DFT results

crystal; system; functional; remark; overall reaction energy per atom removed [eV]
(01-12) surface of α-AlF3 at its hexacoordinate site; reaction Al* + 3 F* + H2O(g) → Al vacancy + AlF2(OH)(g) + HF(g) at a top Al atom (originally bonded to 6 F), 1.92 nm² supercell; HSE06-D3(BJ)//r2SCAN+rVV10; r2SCAN+rVV10 missed its lab check on which materials etch; 5.73
fluorinated (-111)-oriented slab of monoclinic ZrO2 with 18.0 × 10¹⁴ fluorine atoms per cm²; "reaction Zr* + 4 F* + Hacac(g) → Zr vacancy + ZrF3(acac)(g) + HF(g) at a top Zr atom (originally bonded to 6 F; already out on the surface, 6.4 Å from its lattice site), surface: rebuilt, cell area: 1.33 nm²"; HSE06-D3(BJ)//r2SCAN+rVV10; "r2SCAN+rVV10 missed its lab check on which materials etch; the surface has many rebuilt forms, and lower ones may exist; the surface is metastable, as it has a lower form"; 2.23